DFT results

Compound; Symmetry; Case; Method; Remark; Result
monoclinic hafnium dioxide; P2_1/c; (Nb_Hf + C_O) complex, -1 charge state, on the oxygen site with 4 hafnium neighbors between 2.14 and 2.25 Å; r2SCAN; -; "average Bader charge of 2 O atoms 2.3 Å from the defect center (lower-valued of 2 types at that distance) -1.33 e; partial charge q from Bader analysis of one O atom 2.3 Å away from the defect center, the higher in signed value of 2 types there -1.26 e; Bader charge of one O atom 2.6 Å from the defect center -1.27 e; Bader charge of one Hf atom 2.6 Å from the defect center 2.54 e; Bader charge of one Hf atom 2.7 Å from the defect center 2.56 e; Bader charge of one O atom 2.8 Å from the defect center -1.33 e"
α-quartz silicon dioxide; P3_221; (Na_i + Ge_Si) complex, charge 0, spin 1/2, about C1 symmetry, nucleus: O with 2 Si at 1.61 Å, 3.63 Å from the atom with the most spin; r2SCAN on HSE06 geometries; "this charge is never the stable one; in a test radical the isotropic part was over 25% off the all-electron value"; "a_iso(¹⁷O) -8.65 MHz; ¹⁷O anisotropic HFCC A_aniso (A∥ = A_iso + 2A_aniso) -1.07 MHz"